Crystal  Symmetry  System  Theory  Remark  Result
Pca21-phase ZrO2 with calcium on 3.12% of its cation sites, 1.56% of its O sites vacant to compensate and a further 3.12% vacant without compensation  -  stress-free, one quasi-random Zr31CaO61 cell, single domain, axis 1 the long one and 3 along the polarization as counted from fluorite  DFT-HSE06  not checked against measurements  elastic modulus C11 330 GPa; elastic modulus C22 377 GPa; elastic modulus C33 373 GPa; elastic modulus C23 128 GPa; elastic modulus C13 104 GPa; elastic modulus C12 132 GPa
gas-phase dissociative electron attachment e⁻ + SiMe(NC4H8) → SiMe⁻ + NC4H8  -  ligand: pyrrolidino  CCSD(T)//ωB97X-D3(BJ)  not checked against measurements  thermochemical onset at 0 K 3.21 eV
1L H-WSTe (S-W-Te, S side down) on 1L WSe2 in the AbA CaC configuration  -  sites lettered from the bottom, anions in capitals, strained to a common lattice  rev-vdW-DF2 with spin-orbit coupling  not checked against measurements  theoretical band gap Eg 0.35 eV
CaF2  Fm-3m  N on F's site  DFT-HSE06  -  nearest-neighbour N–F distance, charge state +4 1.35 Å; displacement of N from the lattice site in charge state +4 0.36 Å; nearest-neighbour N–F distance, charge state +3 1.34 Å; displacement of N from the lattice site in charge state +3 0.18 Å; nearest-neighbour N–F distance, charge state +2 1.48 Å; displacement of N from the lattice site in charge state +2 0.40 Å
OH-terminated Cu2O(100) (5.6 bridging groups per nm², a model for native Cu oxide) relative to OH-terminated amorphous SiO2 (4.1 groups per nm²)  -  initial uptake of tricarbonyl(trimethylenemethane)ruthenium after the inhibitor acetic acid (100 Pa; a layer with a one-molecule gap in each cell wherever it stays), precursor at 10 Pa  transition-state theory on optB88-vdW//r2SCAN+rVV10 (no better than guessing on published processes)  r2SCAN+rVV10 missed its lab check on sticking probabilities; first steps on ideal surfaces, not a film's selectivity; one patch of a glass that a learned potential made; the limits are for a further step that takes 1 s or no time; the reference surface relaxed to a lower form; the slab has a lower form; this approach missed its lab check on selectivity; uptake on oxidised Cu is rough  lower-bound estimate of the decadic logarithm of the uptake-rate ratio of oxidised Cu to SiO2 at 150 °C -9.3; upper limit of lg(R_Cu,ox/R_SiO2) at T = 150 °C -8.0
gaseous SnCl4(NMe3)  -  -  PBE0-D3(BJ)  -  r(Sn-Cl) between the central atom and the ligand 2.339 Å; r(Sn-N) between the central atom and the ligand 2.401 Å; IAO partial charge of the central Sn atom 1.27 e; atoms-in-molecules (AIM) charge of the central Sn atom 2.10 e
rutile TiO2  -  S incorporated on the O sublattice  r2SCAN with HSE06 band edges  a charge may not be stable; an unsure finite-size correction; the host's gap is unsure  (6+/0) level relative to the valence band maximum 2.15 eV; (6+/0) level's depth below the conduction band minimum 1.23 eV
nitrogen dangling bond (two silicon neighbors) with added fluorine close to the interface between Si3N4 and (001) silicon  -  0.6 Å into the amorphous Si3N4 from interface 2  DFT-HSE06  one site in one model; the site was built around H, so may be tight; a lower structure may be missing; not checked against measurements  binding energy (positive if bound) relative to interstitial F 4.5 Å into the amorphous Si3N4 (Fermi level at the VBM of Si) -1.74 eV; binding energy (positive if bound) relative to interstitial F 4.5 Å into the amorphous Si3N4 (Fermi level at mid-gap of Si) -2.87 eV; binding energy (positive if bound) relative to interstitial F 4.5 Å into the amorphous Si3N4 (Fermi level at the CBM of Si) -4.00 eV
GaN(000-1) with adsorbed H  -  reaction H(g) + H* → H2(g) (abstraction by a radical) at a surface N atom, H on three top atoms in four, 1.05 nm² cell  HSE06-D3(BJ)//r2SCAN+rVV10  r2SCAN+rVV10 missed its lab check on barriers  ΔE‡ (from the adsorbed state) 0.45 eV; saddle-point energy relative to the separated reactants 0.42 eV; Ea,rev (from adsorbed products) 0.19 eV; overall activation energy, largest rise from any state to a later one, with desorption included 0.45 eV
adsorbed AlBrI2 on the Al-terminated γ-TiAl(110) surface  -  -  detailed balance with unit sticking on optB88-vdW//rev-vdW-DF2  the same calculation in rev-vdW-DF2 missed its lab check on binding energies; some starts fell apart, so it may be short-lived  base-10 logarithm of the desorption rate constant in s⁻¹ at 200 °C -5.5; base-10 logarithm of the desorption rate constant in s⁻¹ at 300 °C -1.5; base-10 logarithm of the desorption rate constant in s⁻¹ at 400 °C 1.2
CH3I adsorbed on Si-terminated IrSi(011) (axes b < a < c)  -  -  rev-vdW-DF2  -  minimum adsorbate–surface I–Ir distance 2.84 Å; d(C–H) in the adsorbate 1.09 Å; d(C–I) in the adsorbate 2.19 Å
β-Si3N4(0001) with 6.0 OH and 6.0 NH per nm²  -  etch step (*N)2(*NH)SiF + HCl(g) → (*N)(*NH)SiClF + *NH (HCl breaking the Si-N back bond (to *N)), 1.50 nm² cell  HSE06-D3(BJ)//r2SCAN+rVV10 with a CCSD(T) cluster correction  not checked against measurements; the surface is metastable, as it has a lower form  initial-state adsorption energy Ead (negative for binding) -0.26 eV; product energy relative to the separated reactants 1.33 eV
monoclinic HfO2  -  interstitial W atom, charge -3, spin 1/2, about C1 symmetry, nucleus: O with 4 Hf at 2.18 to 2.29 Å and 1 W at 2.23 Å, 2.23 Å from the atom with the most spin  PBEsol on HSE06 geometries  this charge is never the stable one  ¹⁷O Fermi contact term -48.6 MHz; ¹⁷O dipolar hyperfine coupling T (A∥ = a_iso + 2T) -4.35 MHz; ¹⁷O nuclear quadrupole coupling e²Qq/h -1.87 MHz; N↑ − N↓ in the atom's Voronoi cell 0.034 electrons
bare wurtzite ZnO(10-10)  -  ordered monolayer of the phosphonic acid C4H11O3P (R-PO(OH)2 → RPO3H* + H*, R = butyl, H* on a surface anion), 2.98 molecules per nm², 1 per cell  BEEF-vdW on rev-vdW-DF2 geometries  this kind of calculation missed its lab check; such changes were mostly too negative  surface-dipole contribution to the work function change on coating (vacuum-level step, no band bending) -0.40 eV
wurtzite ZnO with Mg on 50% of the cation sites, with the dopants filling adjacent basal planes in turn  -  stress-free, Zn24Mg24O48 cell  r2SCAN+rVV10  not checked against measurements  thickness coupling coefficient kt² 17.0 %
cristobalite-like GeSe2  I-42d  Ti incorporated on the Ge sublattice, with the pure elements as reservoirs  r2SCAN+rVV10 with HSE06 band edges  not checked against measurements  ΔHf (EF = E_VBM + Eg/2) -1.99 eV; lowest-formation-energy charge state at midgap 0.00 e
gaseous VO(OiPr)3  -  name: triisopropoxooxovanadium  ωB97X-D3(BJ)  -  center-to-ligand d_min(V–O) 1.564 Å; longest V–O distance from the central atom to a ligand 1.754 Å; smallest ∠(O–V–O) 109 °; widest O–V–O angle 110 °
the gas-phase dissociative electron attachment e⁻ + LuOF → LuO + F⁻  -  -  ωB97M-V//ωB97X-D3(BJ)  not checked against measurements  thermochemical onset at 0 K 2.46 eV
amorphous SiO2 surface bearing 4.1 OH groups per nm²  -  reaction OH* + Hacac → acac* + H2O (Hacac = acetylacetone (enol)), 1.45 nm² cell  rev-vdW-DF2//r2SCAN+rVV10  not checked against measurements; one patch of a glass that a learned potential made; the slab has a lower form  ΔE_rxn (separated reactants → adsorbed products) 0.08 eV; ΔE, separated reactants → separated products 0.45 eV; energy of desorption of the volatile product 0.36 eV
amorphous multicomponent oxide with In, Ga and Zn cations in a mole ratio of 4:1:1  -  O atom (bonded to 4 In at 2.15 to 2.19 Å), defect-free, quenched sample 4  r2SCAN with semicore states  such values missed their lab check; a learned potential made the glass  NQCC C_Q for ¹⁷O 1.33 MHz
Al2La  Fd-3m  stoichiometric crystal  r2SCAN + transition-state theory with r2SCAN vibrations  this method missed its lab check on diffusion in compounds; a lower path may exist  Ea of the net-transport (non-tracer) diffusivity of La at 300 °C 2.02 eV; log10 of the mass-transport (non-tracer) diffusion coefficient of La in cm²/s at 100 °C -30.1; log10 of the mass-transport (non-tracer) diffusion coefficient of La in cm²/s at 300 °C -20.6; log10 of the mass-transport (non-tracer) diffusion coefficient of La in cm²/s at 400 °C -17.9; pre-exponential term D0 of La diffusion (net transport, not tracer) 0.002 cm²/s; ΔV* for La diffusion (net transport, not tracer) 1.08 atomic volumes
L12 Mg3In  Pm-3m  r2SCAN structure  DFT-HSE06  -  ρ₀ × λ, isotropic constant electron mean free path 9.34 ×10⁻¹⁶ Ω m²
SiHI3* → SiHI2* + I* on Ni/Si-terminated NiSi(111)  -  -  rev-vdW-DF2  this method missed its lab check; the saddle is mainly another motion than the bond's breaking; further bonds break past the saddle  reaction barrier measured from the adsorbed reactant 0.08 eV; ETS − E(gas-phase reactant) -0.72 eV
the reaction SiCl2I2* → SiCl2I* + I* on Si-terminated TiSi(210) (axes b < c < a)  -  -  r2SCAN+rVV10//rev-vdW-DF2  not checked against measurements; an adsorbate has partly split  ΔE of reaction with adsorbates at infinite separation -0.82 eV